DFT results

When CH3* → CH2* + H* on CH3-precovered Mo(110) (5.3 CH3/nm²) (in-plane cell area 1.12 nm²) is calculated with harmonic transition-state theory on rev-vdW-DF2 (remark: this method missed its lab check on clean surfaces' barriers), the log10 of the forward rate constant in s⁻¹ (200 °C) is 8.8, the log10 of the forward rate constant in s⁻¹ (300 °C) is 9.6 and the log10 of the forward rate constant in s⁻¹ (400 °C) is 10.1.
When C2H6 adsorbed on the N-terminated (10-11) surface of ε-TaN is calculated with optB88-vdW//rev-vdW-DF2 (remark: the same calculation in rev-vdW-DF2 missed its lab check), the adsorption energy (negative if bound) is -0.62 eV and the formation energy (against CH4(g) and H2(g)) is 0.09 eV.
When a vacant O site neighboring Al replacing Sn in rutile tin(IV) oxide in P42/mnm, No. 136 (charge +2, spin 1/2, about Cs symmetry, nucleus: O with 1 Al at 1.91 Å and 2 Sn at 2.12 to 2.13 Å, 2.63 Å from the atom with the most spin, mean of 2 alike) is calculated with HSE06, the principal ¹⁷O hyperfine value (smallest in size) is -0.07 MHz, the principal ¹⁷O hyperfine value (middle in size) is -0.27 MHz, the principal ¹⁷O hyperfine value (largest in size) is -28.0 MHz and the core-polarization part of the isotropic ¹⁷O hyperfine coupling is 7.68 MHz.
When the reaction [C5H7O2]* + Hf(NMe2)4 → NMe2* + [C5H7O2]Hf(NMe2)3* (Hf(NMe2)4 = tetrakis(dimethylamido)hafnium) at a full inhibitor layer of acetylacetone (enol) (bound by Hacac + OH* → C5H7O2* + H2O; 3.1 per nm²) on amorphous Ta2O5 with 4.7×10¹⁴ OH/cm² (A = 1.27 nm² per cell) is calculated with r2SCAN+rVV10 (remark: an unconfirmed saddle; one patch of a glass that a learned potential made; the slab has a lower form), the Bader charge of the reacting Ta atom at the transition state is 2.97 e, the Bader charge of the reacting O atom at the transition state is -1.26 e, the Bader charge of the reacting Hf atom at the transition state is 2.48 e and the Bader charge of the reacting N atom at the transition state is -1.25 e.
We ran B2GP-PLYP-D3(BJ)//ωB97X-D3(BJ) on the dissociative attachment process e + PFCl2 → Cl⁻ + PFCl in the gas phase (remark: not checked against measurements) and found that its thermochemical threshold energy at 0 K is -0.13 eV.
When B on C's site next to B on C's site in 4H-SiC in P63mc (4H polytype, charge +1, spin 1/2, on the quasi-cubic site of C and the quasi-cubic site of C, about C1 symmetry, nucleus: C with 4 Si at 1.88 to 1.90 Å, 3.24 Å from the atom with the most spin) is calculated with r2SCAN on HSE06 geometries (remark: probably depends on the cell's size; in a test radical the isotropic part was over 25% off the all-electron value), the isotropic ¹³C hyperfine coupling a is 6.76 MHz and the axial ¹³C hyperfine coupling b (A∥ = a + 2b) is 4.48 MHz.
We ran scalar-relativistic r2SCAN on a pair of neutral Lu and Bi atoms in vacuum (lowest state found, φ defined by V(r) = (Z_1Z_2e²/4πε_0r)φ(r)) (remark: not checked against measurements) and found that its screening function (0.45 Å apart) is 0.0413, its screening function (0.5 Å apart) is 0.0321, its screening function (0.6 Å apart) is 0.0198, its screening function (0.7 Å apart) is 0.0128, its screening function (0.8 Å apart) is 0.00849 and its screening function (0.9 Å apart) is 0.00576.
We ran r²SCAN on Cu substituting for Al at the coincidence interface of Al-terminated θ-CuAl2(001) with O-terminated α-quartz SiO2(0001) (one antisite atom per 1.08 nm², matched at 3:5 surface cells, rotated by 15°, SiO2 strained by 3.5% and -0.4%) (remark: not checked against measurements; an idealized interface, with no sites tried inside the SiO2; the partner has distorted; a lower structure may exist) and found that its segregation energy from a substitutional site in bulk CuAl2 (negative if bound) (most stable site) is -0.47 eV.
When SiCl2I(ads) → SiClI(ads) + Cl(ads) on CoSi(100) with mixed Co/Si termination is calculated with RPBE//rev-vdW-DF2, the activation barrier from the adsorbed reactant is 0.32 eV.
When (cyclopentadienyl)tris(dimethylamido)hafnium adsorbed on AlN(0001) surface terminated by NH2 on three quarters of the top Al and by NH3 on the remaining quarter (10 Pa gas pressure, 1.00 nm² cell) is calculated with transition-state theory on rev-vdW-DF2//r2SCAN+rVV10 (remark: not checked against measurements; the polar slab has an unscreened field), the log10 of the equilibrium fractional coverage by the intact molecule, ignoring reactions (250 °C) is -9.7.
When Ce-doped anatase TiO2 (1 Ce replacing Ti per 8 f.u.) (stress-free, space group Cmm2, the ideal anatase cell's axes a ≤ b, single domain at 0 K and fixed strain) is calculated with r2SCAN+rVV10 with PBEsol's Born charges and ε∞ (remark: this method missed its lab check; functionals give different space groups; the cell is polar, so this may be a frozen ferroelectric's response), the permittivity between fields of ±1 MV/cm (along a) is 86.9, the polarization induced by 1 MV/cm (along a) is 7.61 μC/cm² and the energy density stored at 1 MV/cm (along a) is 2.93 J/cm³.
When a C atom (bonded to 3 H and N; one of 6 alike) of intact adsorbed HfCp(NMe2)3 on pristine C54 TiSi2(001) (adsorbate coverage of 0.64 per nm²) is calculated with r2SCAN ΔSCF on r2SCAN+rVV10 geometries (remark: not checked against measurements; the thin slab distorts; the surface is metastable, as it has a lower form; partly dissociated, with a bond stretched by over 18%), the initial-state part of the C 1s shift (relative to C bonded to 3 H and N in gaseous HfCp(NMe2)3, after adding the adsorbate-free surface's work function) is 0.54 eV.
We ran r2SCAN+rVV10 on single Hf atom on freestanding monolayer h-BN with a tetravacancy (one N and its three nearest neighbours missing) (relaxed adsorbed position, 68 atoms per periodic cell of the sheet) and found that its highest filled level relative to the vacuum (on the atom's side) is -5.92 eV and its lowest empty level relative to the vacuum (on the atom's side) is -5.39 eV.
When an O atom (bonded to 2 In and 1 Ga at 1.92 to 2.14 Å) in amorphous indium-gallium oxide (3:1 In:Ga) (pristine, quenched model 4) is calculated with HSE06 on r2SCAN geometries (remark: such values missed their lab check; a learned potential made the glass), the quadrupole coupling C_Q of ¹⁷O is 5.86 MHz.
We ran ωB97M-V//r2SCAN+rVV10 on the reaction Ru(dmbd)(CO)2* + H2 → Ru(dmbd)(CO)2(H2) (which leaves the surface) on amorphous Si3N4 with 4.3 NH2 and 4.3 NH per nm², carrying the product of Ru(dmbd)(CO)3 → Ru(dmbd)(CO)2* + CO (A = 1.16 nm² per cell) (remark: not checked against measurements; its edge-sharing tetrahedra may be unusually reactive; one patch of a glass that a learned potential made; the slab has a lower form) and found that its activation barrier (from the adsorbed state) is 1.08 eV, its transition-state energy (relative to the separated reactants) is 0.98 eV, its reaction energy (from the separated reactants to the adsorbed products) is 0.24 eV, its reaction energy (from the separated reactants to the separated products) is 0.95 eV and its desorption energy of the gaseous product is 0.71 eV.
We ran ωB97M-V//ωB97X-D3(BJ) on gaseous IrH2 (name: iridium dihydride) (remark: not checked against measurements) and found that its vertical ionization energy is 8.82 eV, its adiabatic ionization energy is 8.74 eV and its vertical electron affinity is 0.72 eV.
We ran GGA-PBEsol on wurtzite-type Al0.83Sc0.17N with gadolinium substituted on 2.08% of the cation sites (no applied stress, one quasirandom Al39Sc8GdN48 supercell, single-domain homogeneous reversal by way of the h-BN-type structure) (remark: not checked against measurements) and found that its switching barrier is 121.2 meV per formula unit and its energy of the reversed state relative to the start, with the dopants left in place is 1.3 meV per formula unit.
We ran scalar-relativistic r2SCAN on a pair of neutral F and V atoms in vacuum (energetically most favorable electronic state identified) and found that its highest occupied orbital energy (0.125 Å apart) is -3.63 eV, its highest occupied orbital energy (0.15 Å apart) is -3.58 eV, its highest occupied orbital energy (0.2 Å apart) is -3.53 eV, its highest occupied orbital energy (0.25 Å apart) is -3.65 eV, its highest occupied orbital energy (0.3 Å apart) is -4.11 eV and its highest occupied orbital energy (0.35 Å apart) is -4.27 eV.
When the reaction C2H5O* → C2H4 + OH* at a full inhibitor layer of ethanol (bound by EtOH + OH* → C2H5O* + H2O; 3.4 per nm²) on OH-terminated a-MoO3 (4.1 OH/nm²) as a model for molybdenum native oxide (A = 1.46 nm² per cell) is calculated with rev-vdW-DF2//r2SCAN+rVV10 (remark: r2SCAN+rVV10 missed its lab check on layers' densities and losses; from a constrained structure, not a true saddle; one patch of a glass that a learned potential made), the activation barrier is 1.39 eV.
When gaseous WCl5(NCO) (name: pentachloro(isocyanato)tungsten) is calculated with ωB97M-V without VV10//ωB97X-D3(BJ) (remark: not checked against measurements), the mean static electronic polarizability is 23.5 Å³.
We ran HSE06 on r2SCAN geometries on an O atom (bonded to 1 Ga and 2 Zn; 3.12 Å from the defect) at an O vacancy holding one H (charge +1; as H on metal; the missing O was bonded to 1 In and 2 Ga; nearest metals Ga at 1.5 Å, Ga at 2.0 Å, In at 2.5 Å, In at 3.2 Å and Ga at 3.6 Å) in melt-quenched amorphous InGaZnO4 (quench rate 3 K/ps) (remark: such values missed their lab check; a learned potential made the glass; includes a lasting rearrangement of the glass) and found that its quadrupole coupling C_Q of ¹⁷O is 4.82 MHz.
We ran scalar-relativistic CCSD(T) on a pair of neutral Na and Si atoms in vacuum (ΔE = E_pair − ΣE_atom, lowest electronic state identified) (remark: not checked against measurements) and found that its interaction energy (1.4 Å apart) is 9.769 eV, its interaction energy (1.5 Å apart) is 7.133 eV, its interaction energy (1.6 Å apart) is 5.066 eV, its interaction energy (1.8 Å apart) is 2.101 eV, its interaction energy (2 Å apart) is 0.292 eV and its interaction energy (2.2 Å apart) is -0.707 eV.
When a surface Hf atom (bonded to 6 O, and to O of the adsorbate; 1.9 Å below the adsorbate-free surface's top heavy atom) beside reacted SOCl2 (split into ClOS (on Hf and O) and Cl (on Hf)) on hydroxylated (-111) surface of monoclinic HfO2 with 2.3 terminal and 2.3 bridging OH groups per nm² (adsorbate coverage of 0.76 per nm²) is calculated with PBEsol ΔSCF on r2SCAN+rVV10 geometries (remark: its lab check passed, but had no case like this; its calibration, in a metal, may not carry over; other products may be lower; less sure for a transition metal in a compound), the core-level Hf 4f7/2 binding energy (from the vacuum level of the adsorbate-free surface, calibrated to one measured line) is 21.12 eV.
We ran PBEsol on HSE06 geometries on a H interstitial neighboring a vacant N site in hexagonal boron nitride (at the measured lattice, charge +1, spin 1/2, about Cs symmetry, nucleus: B with 1 H at 1.22 Å and 2 N at 1.42 Å, 2.77 Å from the atom with the most spin) (remark: this charge is never the stable one) and found that its isotropic ¹¹B hyperfine coupling a is 80.3 MHz, its axial ¹¹B hyperfine coupling b (A∥ = a + 2b) is 8.94 MHz, its quadrupole coupling eQVzz/h of ¹¹B is 3.81 MHz and its net spin on the atom (in its Voronoi cell) is 0.062 electrons.